Simulation summary

1. In2SeS (space group R3m, rhombohedral): r2SCAN+D3(BJ) calculated direct band gap 0.871 eV
2. cubic ZrN (001) surface, 11.5 Å slab: DFT-LDA electron work function 2.73 eV [measured: ZrN (Fm-3m): work function 3.9 eV]
3. CuSn3O4 (space group Pmm2), sheet, 3 layers: PBE+D3(BJ) (remark: doubtful) electron work function 4.60 eV
4. Cd4STe3 (space group Pmm2, orthorhombic): r²SCAN calculated E_gap 0.93 eV